DFT results

crystal, space group, system, functional, remark, result
low quartz (SiO₂), -, "B-S pair (B_Si–S_O), charge -1", r2SCAN meta-GGA, such values missed their lab check, "O 1s initial-state CLS (binding-energy scale, perfect-crystal reference) of one atom at a distance of 1.9 Å from the defect centre -1.72 eV; initial-state E_B(defective) − E_B(pristine) for O 1s, averaged over 2 atoms 2.0 Å from the defect center -1.69 eV; O 1s initial-state CLS (binding-energy scale, perfect-crystal reference) of one atom at a distance of 3.3 Å from the defect centre -0.85 eV; O 1s initial-state CLS (binding-energy scale, perfect-crystal reference) of one atom at a distance of 3.4 Å from the defect centre -0.90 eV; O 1s initial-state CLS (binding-energy scale, perfect-crystal reference) of one atom at a distance of 3.7 Å from the defect centre -0.95 eV; O 1s binding energy shift from the defect-free crystal in the initial-state approximation, for one atom 3.8 Å from the defect centre (lower value of 2 site types at this distance) -0.90 eV"
m-HfO₂, -, "F-H pair (Fᵢ–Hᵢ), charge 0", r2SCAN meta-GGA, such values missed their lab check, "O 1s initial-state CLS (binding-energy scale, perfect-crystal reference) of one atom at a distance of 0.7 Å from the defect centre 1.30 eV; O 1s initial-state CLS (binding-energy scale, perfect-crystal reference) of one atom at a distance of 2.3 Å from the defect centre -0.09 eV; initial-state E_B(defective) − E_B(pristine) for O 1s, averaged over 2 atoms 2.9 Å from the defect center -0.03 eV; O 1s binding energy shift from the defect-free crystal in the initial-state approximation, for one atom 3.1 Å from the defect centre (lower value of 2 site types at this distance) -0.33 eV; O 1s BE shift vs. defect-free bulk in the initial-state approximation (single atom 3.1 Å from the defect centre, higher-valued of 2 environments at this distance) 0.04 eV; O 1s initial-state CLS (binding-energy scale, perfect-crystal reference) of one atom at a distance of 3.4 Å from the defect centre -0.07 eV"
monoclinic ZrO₂, P2₁/c, "N-H pair (N_O–Hᵢ), charge +2, on the O site with 3 Zr at 2.05 to 2.16 Å", r2SCAN meta-GGA, such values missed their lab check, "O 1s initial-state CLS (binding-energy scale, perfect-crystal reference) of one atom at a distance of 1.7 Å from the defect centre 2.63 eV; O 1s initial-state CLS (binding-energy scale, perfect-crystal reference) of one atom at a distance of 2.4 Å from the defect centre 0.23 eV; initial-state E_B(defective) − E_B(pristine) for O 1s, averaged over 2 atoms 2.7 Å from the defect center 0.39 eV; O 1s binding energy shift from the defect-free crystal in the initial-state approximation, for one atom 2.8 Å from the defect centre (lower value of 2 site types at this distance) 0.39 eV; O 1s BE shift vs. defect-free bulk in the initial-state approximation (single atom 2.8 Å from the defect centre, higher-valued of 2 environments at this distance) 0.62 eV; O 1s binding energy shift from the defect-free crystal in the initial-state approximation, for one atom 3.0 Å from the defect centre (lower value of 2 site types at this distance) 0.27 eV"
bixbyite In2O3, Ia-3, "vacancy of In next to a vacancy of O, charge -1, on the In site with 6 O at 2.13 to 2.23 Å", r2SCAN meta-GGA, such values missed their lab check, "O 1s BE shift vs. defect-free bulk in the initial-state approximation (single atom 3.5 Å from the defect centre, higher-valued of 2 environments at this distance) 0.29 eV; O 1s initial-state CLS (binding-energy scale, perfect-crystal reference) of one atom at a distance of 3.6 Å from the defect centre 0.43 eV"
HfSiO₄, I4₁/amd, "hafnium–oxygen divacancy (v_Hf–v_O), charge -2", r2SCAN meta-GGA, such values missed their lab check, "O 1s BE shift vs. defect-free bulk in the initial-state approximation (single atom 3.2 Å from the defect centre, higher-valued of 2 environments at this distance) -0.37 eV; O 1s initial-state CLS (binding-energy scale, perfect-crystal reference) of one atom at a distance of 3.3 Å from the defect centre -0.36 eV; Si 2p initial-state CLS (binding-energy scale, perfect-crystal reference) of one atom at a distance of 3.3 Å from the defect centre -0.99 eV; O 1s binding energy shift from the defect-free crystal in the initial-state approximation, for one atom 3.4 Å from the defect centre (lower value of 2 site types at this distance) -1.70 eV; oxygen 1s initial-state chemical shift in binding energy, referenced to the perfect lattice and averaged over the 2 atoms in the higher-valued of 2 distinct sets lying 3.4 Å from the centre of the defect -0.49 eV; Si 2p initial-state CLS (binding-energy scale, perfect-crystal reference) of one atom at a distance of 3.4 Å from the defect centre 0.08 eV"
alpha-Al₂O₃, R3̄c, "N interstitial (Nᵢ), charge -1", r2SCAN meta-GGA, such values missed their lab check, "O 1s binding energy shift from the defect-free crystal in the initial-state approximation, for one atom 2.9 Å from the defect centre (lower value of 2 site types at this distance) -0.45 eV; oxygen 1s initial-state chemical shift in binding energy, referenced to the perfect lattice and averaged over the 2 atoms in the higher-valued of 2 distinct sets lying 2.9 Å from the centre of the defect -0.35 eV; O 1s initial-state CLS (binding-energy scale, perfect-crystal reference) of one atom at a distance of 3.1 Å from the defect centre -0.63 eV; O 1s initial-state CLS (binding-energy scale, perfect-crystal reference) of one atom at a distance of 3.3 Å from the defect centre -0.60 eV; O 1s initial-state CLS (binding-energy scale, perfect-crystal reference) of one atom at a distance of 3.5 Å from the defect centre -0.82 eV"
A-type La₂O₃, -, "Sb-on-La substitution (Sb_La), charge -2, on the O site with 4 La at 2.37 to 2.45 Å", r2SCAN meta-GGA, such values missed their lab check, "O 1s initial-state CLS (binding-energy scale, perfect-crystal reference) of one atom at a distance of 3.7 Å from the defect centre -0.34 eV; initial-state E_B(defective) − E_B(pristine) for O 1s, averaged over 2 atoms 3.8 Å from the defect center -0.45 eV; O 1s initial-state CLS (binding-energy scale, perfect-crystal reference) of one atom at a distance of 4.7 Å from the defect centre -0.46 eV"
zircon-type ZrSiO₄, -, "oxygen divacancy (v_O–v_O), charge 0", r2SCAN meta-GGA, such values missed their lab check, "initial-state E_B(defective) − E_B(pristine) for O 1s, averaged over 2 atoms 2.4 Å from the defect center -0.15 eV; initial-state E_B(defective) − E_B(pristine) for O 1s, averaged over 2 atoms 2.5 Å from the defect center 0.04 eV; initial-state E_B(defective) − E_B(pristine) for O 1s, averaged over 2 atoms 3.1 Å from the defect center 0.24 eV; initial-state E_B(defective) − E_B(pristine) for O 1s, averaged over 4 atoms 3.8 Å from the defect center 0.07 eV; initial-state E_B(defective) − E_B(pristine) for O 1s, averaged over 2 atoms 4.0 Å from the defect center 0.02 eV"
ZnGaInO₄, P2/m, "Ta-on-Ga substitution (Ta_Ga), Ga and Zn ordered in rows, charge +2", r2SCAN meta-GGA, such values missed their lab check, "O 1s initial-state CLS (binding-energy scale, perfect-crystal reference) of one atom at a distance of 1.8 Å from the defect centre 1.53 eV; O 1s binding energy shift from the defect-free crystal in the initial-state approximation, for one atom 1.9 Å from the defect centre (lower value of 2 site types at this distance) 1.26 eV; oxygen 1s initial-state chemical shift in binding energy, referenced to the perfect lattice and averaged over the 2 atoms in the higher-valued of 2 distinct sets lying 1.9 Å from the centre of the defect 1.52 eV; O 1s initial-state CLS (binding-energy scale, perfect-crystal reference) of one atom at a distance of 2.1 Å from the defect centre 1.41 eV"
rutile SnO₂, P4₂/mnm, "C-on-O substitution (C_O), charge +2", r2SCAN meta-GGA, such values missed their lab check, "O 1s binding energy shift from the defect-free crystal in the initial-state approximation, for one atom 2.1 Å from the defect centre (lower value of 2 site types at this distance) 0.52 eV; O 1s BE shift vs. defect-free bulk in the initial-state approximation (single atom 2.1 Å from the defect centre, higher-valued of 2 environments at this distance) 2.14 eV; O 1s initial-state CLS (binding-energy scale, perfect-crystal reference) of one atom at a distance of 2.3 Å from the defect centre 0.10 eV; O 1s binding energy shift from the defect-free crystal in the initial-state approximation, for one atom 2.6 Å from the defect centre (lower value of 2 site types at this distance) 0.70 eV; O 1s BE shift vs. defect-free bulk in the initial-state approximation (single atom 2.6 Å from the defect centre, higher-valued of 2 environments at this distance) 2.58 eV; O 1s initial-state CLS (binding-energy scale, perfect-crystal reference) of one atom at a distance of 3.4 Å from the defect centre 0.79 eV"
ordered Hf₀.₅Zr₀.₅O₂, Pc, "Al-C pair (Al_Hf–C_O), polar orthorhombic phase, Hf and Zr in alternate (001) planes, charge +3, on the O site with 2 Hf at 2.04 to 2.13 Å and 1 Zr at 2.17 Å", r2SCAN meta-GGA, such values missed their lab check, "O 1s initial-state CLS (binding-energy scale, perfect-crystal reference) of one atom at a distance of 1.9 Å from the defect centre 2.76 eV; O 1s initial-state CLS (binding-energy scale, perfect-crystal reference) of one atom at a distance of 2.0 Å from the defect centre 2.23 eV; O 1s initial-state CLS (binding-energy scale, perfect-crystal reference) of one atom at a distance of 2.3 Å from the defect centre 0.38 eV; O 1s initial-state CLS (binding-energy scale, perfect-crystal reference) of one atom at a distance of 2.4 Å from the defect centre 0.23 eV; O 1s initial-state CLS (binding-energy scale, perfect-crystal reference) of one atom at a distance of 2.5 Å from the defect centre 0.33 eV; O 1s initial-state CLS (binding-energy scale, perfect-crystal reference) of one atom at a distance of 2.6 Å from the defect centre 0.50 eV"
cubic Sc₂O₃, Ia3̄, "oxygen divacancy (v_O–v_O), charge 0", r2SCAN meta-GGA, such values missed their lab check, "O 1s initial-state CLS (binding-energy scale, perfect-crystal reference) of one atom at a distance of 3.0 Å from the defect centre -0.01 eV; initial-state E_B(defective) − E_B(pristine) for O 1s, averaged over 2 atoms 3.2 Å from the defect center 0.13 eV; initial-state E_B(defective) − E_B(pristine) for O 1s, averaged over 2 atoms 3.3 Å from the defect center 0.08 eV; initial-state E_B(defective) − E_B(pristine) for O 1s, averaged over 2 atoms 3.9 Å from the defect center 0.03 eV; initial-state E_B(defective) − E_B(pristine) for O 1s, averaged over 2 atoms 4.0 Å from the defect center 0.05 eV"
β-Ga2O3, C2/m, "vacancy of O, charge 0, on the O site with 3 Ga at 1.84 to 1.94 Å", r2SCAN meta-GGA, such values missed their lab check, "O 1s BE shift vs. defect-free bulk in the initial-state approximation (single atom 3.0 Å from the defect centre, higher-valued of 2 environments at this distance) 0.02 eV"
cubic Y₂O₃, -, "Zr-on-Y substitution (Zr_Y), charge +1, on the Y site with 6 O at 2.25 to 2.33 Å", r2SCAN meta-GGA, such values missed their lab check, "initial-state E_B(defective) − E_B(pristine) for O 1s, averaged over 4 atoms 2.1 Å from the defect center 0.66 eV; initial-state E_B(defective) − E_B(pristine) for O 1s, averaged over 2 atoms 2.2 Å from the defect center 0.54 eV; initial-state E_B(defective) − E_B(pristine) for O 1s, averaged over 2 atoms 4.0 Å from the defect center 0.25 eV"
zincite (ZnO), -, "Na-vacancy pair (Na_Zn–v_O), charge +1", r2SCAN meta-GGA, such values missed their lab check, "O 1s initial-state CLS (binding-energy scale, perfect-crystal reference) of one atom at a distance of 4.1 Å from the defect centre 0.73 eV"